Simulation summary

Formula; System; Functional; Remark; Result
the aqueous cleavage of the Si-Ge bond of SiF3-GeH3 (a cluster model of SiGe) by F⁻; 3 further explicit waters, etchant at 1 mol/L, associative path; ωB97M-V/SMD//B3LYP-D4; this method missed its lab check; "Gibbs free energy of the fourth transition state (2 H transfers) relative to the separated reactants at 25 °C 6.8 kJ mol⁻¹; ΔGPC relative to isolated reactants (T = 25 °C) -119.2 kJ mol⁻¹"
wet-etch step in which HF in water breaks the Si-O bond of the SiO2 cluster model Si(OSiH3)F2-OSiH3; plus 4 explicit H2O, etchant conc. 1 M, proceeding associatively; r2SCAN-D4/SMD//B3LYP-D4; this method missed its lab check; "G_rel of the 4th TS (Si–O bond-breaking step, 25 °C, separated reactants as reference) 34.8 kJ mol⁻¹; ΔGPC relative to isolated reactants (T = 25 °C) 19.3 kJ mol⁻¹"